When V_{B} in Zn4B6O13 [I-43m] is calculated with r2SCAN with HSE06 band edges, the (+/0) donor level above the valence band is 1.83 eV, the (+/0) donor level below the conduction band is 3.65 eV, the (0/−) acceptor level above the valence band is 2.37 eV, the (0/−) acceptor level below the conduction band is 3.10 eV, the (2−/3−) triple acceptor level above the valence band is 3.83 eV and the (2−/3−) triple acceptor level below the conduction band is 1.65 eV.
We ran DD-RSH-CAM on V_{O} in Sc2WO6 (scandium tungsten oxide) [P42/mnm] (Wyck. 4f, x/a = 0.29, y/b = 0.29, z/c = 0) (remark: further charges may be stable) and found that its (2+/+) double donor level above the valence band is 3.65 eV and its (2+/+) double donor level below the conduction band is 1.22 eV.
We ran hybrid DFT (HSE06) on Ga on Ag's site in Ag2Ga2SeS3 [C2] (remark: further charges may be stable) and found that its (2+/0) transition level above the valence band is 1.32 eV and its (2+/0) transition level below the conduction band is 0.71 eV.
We ran r2SCAN+rVV10 with HSE06 band edges on Al_{Ge} in CdCu2GeTe2Se2 [C2] and found that its (0/−) acceptor level above the valence band is 0.04 eV and its (0/−) acceptor level below the conduction band is 0.75 eV.
When the O_{N}–C_{N} pair in BN (boron nitride) [F-43m] is calculated with hybrid DFT (HSE06), the (+/0) donor level above the valence band is 0.29 eV and the (+/0) donor level below the conduction band is 5.50 eV.
We ran DD-RSH-CAM on V_{N} in GaZn2PN4 [I-4] (remark: further charges may be stable) and found that its (3+/+) transition level above the valence band is 0.96 eV, its (3+/+) transition level below the conduction band is 3.50 eV, its (+/0) donor level above the valence band is 2.99 eV, its (+/0) donor level below the conduction band is 1.47 eV, its (0/−) acceptor level above the valence band is 3.59 eV and its (0/−) acceptor level below the conduction band is 0.87 eV.
We ran DD-RSH-CAM on interstitial K in KLaS2 [R-3m] and found that its (+/0) donor level above the valence band is 4.15 eV and its (+/0) donor level below the conduction band is 0.07 eV.
We ran r2SCAN+rVV10 with HSE06 band edges on Mg_{In} in chalcopyrite In0.5Ga0.5As and found that its (0/−) acceptor level above the valence band is 0.02 eV and its (0/−) acceptor level below the conduction band is 0.84 eV.
When As_{Ge} in type-II clathrate germanium (Wyckoff site 8a, x = 0.12, y = 0.12, z = 0.12) is calculated with hybrid DFT (HSE06), the (+/0) donor level above the valence band is 1.40 eV and the (+/0) donor level below the conduction band is 0.02 eV. Measurements on Ge (diamond, Fd-3m) find a defect level below the conduction band of 0.01 eV (for As, donor, approximate value) and a defect level below the conduction band of 0.013 eV (for As, donor).
When La_{Ga} in orthorhombic perovskite lanthanum gallium oxide is calculated with r2SCAN with HSE06 band edges, the (+/0) donor level above the valence band is 0.95 eV and the (+/0) donor level below the conduction band is 4.46 eV.
We ran r2SCAN with HSE06 band edges on Mg_{Si} in sinoite (disilicon dinitride oxide) and found that its (4+/2+) transition level above the valence band is 0.28 eV, its (4+/2+) transition level below the conduction band is 6.33 eV, its (−/2−) double acceptor level above the valence band is 2.52 eV and its (−/2−) double acceptor level below the conduction band is 4.09 eV.
When F_{i} in 4H-carborundum is calculated with hybrid DFT (HSE06), the (+/−) transition level above the valence band is 0.97 eV and the (+/−) transition level below the conduction band is 2.18 eV.
When Li_{Cd} in ordered Cd0.25Zn0.75Se [P-43m] is calculated with DD-RSH-CAM (remark: further charges may be stable), the (+/−) transition level above the valence band is 0.39 eV and the (+/−) transition level below the conduction band is 2.31 eV.
We ran PBE0 on Sc on Hf's site next to W on Hf's site in HfZrO4 [Pc] (an ordered alloy) (remark: some electrons of Sc_Hf–W_Hf(-4) may be the host's own) and found that its (2−/4−) transition level above the valence band is 5.52 eV.
We ran r2SCAN with HSE06 band edges on V_{Ga} in ordered Ga0.875Al0.125As [F-43m] (Wyckoff site 4a, x = 0, y = 0, z = 0) and found that its (2−/3−) triple acceptor level above the valence band is 0.77 eV and its (2−/3−) triple acceptor level below the conduction band is 0.69 eV.
We ran r2SCAN with HSE06 band edges on Se_{As} in Ga2CuAsSe2 [I-4m2] and found that its (+/0) donor level above the valence band is 0.88 eV and its (+/0) donor level below the conduction band is 0.01 eV.